Simulation summary

| Compound | Symmetry | Case | Functional | Remark | Result |
|---|---|---|---|---|---|
| ordered Ga<sub>0.625</sub>Al<sub>0.375</sub>Bi | Amm2 | - | HSE06 | - | calculated energy band gap 0.00 eV |
| Ag<sub>3</sub>NbSe<sub>2</sub>Te<sub>2</sub> | Fmm2 | cell parameters taken from K<sub>3</sub>NbSe<sub>2</sub>Te<sub>2</sub> | HSE06 | - | calculated smallest valence-to-conduction band gap at the same k-point 1.993 eV; hole effective mass (harmonic mean over directions) 0.703 m0 |
| Mg<sub>2</sub>Pt<sub>4</sub>B | Cmmm | biaxially strained by -2% in the (001) plane | r2SCAN+SOC | - | electronic density of states near the Fermi level (within about 0.2 eV) 0.283 states/eV per atom |
| ordered Sc<sub>3</sub>As<sub>2</sub>Te<sub>0.5</sub>S<sub>0.5</sub> | C2/m | +2% [001] uniaxial strain, lateral dimensions fixed | HSEsol | - | calculated energy band gap 0.00 eV |
| C20H8N2S4 | P21 | at 4.5 GPa | r2SCAN+D3(BJ) | - | softest optical mode frequency at q = 0 (negative if unstable) 19.03 cm-1 |
| 2H-TaTe2 | P63/mmc | - | HSE06+D3(BJ) | - | formation energy from the elements -0.43 eV/atom |
| Cr<sub>8</sub>Os | I4/mmm | - | r2SCAN | doubtful: a missing or small moment may come from starting with too little spin, or none | formation energy from the elements 0.27 eV/atom |
| YHI2 | P63/mmc | - | r2SCAN-L | doubtful: it includes the strain energy of another functional's geometry | formation energy from the elements -1.44 eV/atom |
| CO<sub>2</sub> | C2/m | - | r2SCAN | doubtful | hole effective mass (harmonic mean over directions) 1.964 m0 |
| ordered CdSnS<sub>0.5</sub>Te<sub>1.5</sub> | P4/mmm | - | PBEsol | - | B<sub>0</sub> 55 GPa |
| tetragonal SiS2 | I-42d | +1.2% shear strain between [110] and [001] | PET-MAD-S 1.6 (machine-learned potential) | - | strain energy per atom 0.367 meV atom⁻¹; shearing stress 0.432 GPa |
| W<sub>2</sub>RhNi<sub>8</sub> | C2/m | - | r2SCAN | - | cell volume per atom 11.6 Å³/atom |
| Nb<sub>4</sub>W | I4/m | - | r2SCAN | - | theoretical density 10.54 g cm⁻³; mean distance to the closest neighbouring atom 2.801 Å; lattice parameter a 7.336 Å; unit-cell edge length c 3.253 Å; ⟨d<sub>NN</sub>⟩ (W site, 8-fold coordination) 2.801 Å |
| PS<sub>3</sub>F | Pc | - | rev-vdW-DF2 | - | hole effective mass (harmonic mean over directions) 1.114 m0 |
| C<sub>20</sub>H<sub>16</sub> | P-1 | - | HISS | - | conduction-band effective mass 4.28 m0 |
| CuMoO4-III | P-1 | +2% biaxial strain in the (001) plane, other dimensions held | PBEsol | - | electronic density of states near the Fermi level (within about 0.4 eV) 0.344 states/eV per atom; maximum site-projected spin moment 0.000 μB |